We ran HSE06 (partly with r2SCAN force constants) + T-matrix and Boltzmann transport on W in an interstitial position in 4H-SiC (No. 186) (4H phase, neutral defects at a density of 1×10^20 cm^-3) (remark: the same calculation in r2SCAN missed its lab check; from a small supercell, whose images affect the defect strongly) and found that its defect contribution to the mean phonon scattering rate at 2 THz is 4.3 ns⁻¹, its defect contribution to the mean phonon scattering rate at 3 THz is 36 ns⁻¹, its defect contribution to the mean phonon scattering rate at 4 THz is 300 ns⁻¹, its defect contribution to the mean phonon scattering rate at 6 THz is 350 ns⁻¹, its defect contribution to the mean phonon scattering rate at 8 THz is 190 ns⁻¹ and its defect contribution to the mean phonon scattering rate at 12 THz is 200 ns⁻¹.